Computed values

Q: What does HISS give for an N vacancy with added 2 H near the interface of Si3N4 on the polar faces of Al0.25Ga0.75N (1.2 Å into the amorphous Si3N4 from interface 1, the metal face, (0001), of Al0.25Ga0.75N against Si3N4) (remark: one site in one model; a metastable level in HSE06; the defect moves or rebonds away from this site; the same calculation in HSE06 missed its lab check)?
A: The Et − Ev (+3/+2), Al₀.₂₅Ga₀.₇₅N is 2.50 eV.

Task: estimate the TASK on r²SCAN geometries result for R3m InGaZnO₄ with S substituted for 1.56% of the O atoms (7.7×10²⁰ cm⁻³) (layered host with Ga and Zn in separate planes, neutral periodic dopants, site surrounded by 1 Ga and 3 Zn, undoped r2SCAN lattice kept, Wyckoff site symmetry 3m, no SOC) (remark: not checked against measurements; another form is close in energy, and other methods may prefer it).
Answer: root-mean-square matrix element for electron scattering by dopants, multiplied by the cell volume, at wavevector transfer 0.60 Å⁻¹ and 1.09 eV from the band edge 21 eV Å³

Q: What does hybrid DFT (HSE06) give for an N vacancy near the interface of Si3N4 on the polar faces of GaN (1.4 Å into the GaN from interface 1, the Ga face, (0001), of GaN against Si3N4) (remark: one site in one model; this method missed its lab check)?
A: The Et − Ev (+3/+1), GaN is 0.44 eV.

Q: What does rev-vdW-DF2 give for AlHI* ⟶ AlI* + H* at the Al-terminated (110) facet of γ-phase TiAl (remark: this method missed its lab check; no saddle, as the path falls straight to the products)?
A: The activation energy along the proposed path, from the adsorbed reactant is 0.11 eV.

Task: estimate the RPBE//rev-vdW-DF2 result for the reaction SiH₂I₂* → SiHI₂* + H* on Si-terminated PtSi(011) (axes b < a < c) precovered with 17.7 Pt per nm² (cell cross-section 1.58 nm^2) (remark: an adsorbed state may be short-lived; it may split as it lands; the saddle is mainly another motion than the bond's breaking).
Answer: activation energy (Ea) relative to the adsorbed reactant state 0.04 eV

Q: What does DFT (r2SCAN) give for the Sc_{Al}–Ge_{Al} center in wurtzite AlN in P6₃mc, #186 (in the q = +1 charge state) (remark: such values missed their lab check)?
A: The initial-state N 1s core-level binding energy shift relative to the pristine crystal for an atom 1.2 Å from the defect center is 1.09 eV, the initial-state N 1s core-level binding energy shift relative to the pristine crystal for an atom 2.4 Å from the defect center is 1.44 eV, the initial-state N 1s core-level binding energy shift relative to the pristine crystal for an atom 2.5 Å from the defect center is 1.40 eV, the initial-state N 1s core-level binding-energy shift relative to the perfect crystal (single atom 2.6 Å from the defect center, lower value of the 2 inequivalent sites at that distance) is 0.21 eV, the N 1s BE shift vs. defect-free bulk in the initial-state approximation (single atom 2.6 Å from the defect centre, higher-valued of 2 environments at this distance) is 0.35 eV and the initial-state N 1s core-level binding energy shift relative to the pristine crystal for an atom 3.3 Å from the defect center is 1.32 eV.

Q: What does r²SCAN+rVV10 give for the reaction Cl* + H* → HCl(g) (recombinative desorption) at two bonded surface atoms (C-Cl and C-H) on diamond (110) face with all other surface sites capped by H atoms (periodic surface cell, 1.07 nm²)?
A: The change in zero-point energy on reaction to the separated products is -0.24 eV.

Q: What does hybrid DFT (HSE06) give for Ag_{Ti} in rhombohedral TiBaO₃ (remark: a further charge may be stable)?
A: The highest stable defect charge state is 1 e and the lowest stable charge state is -3 e.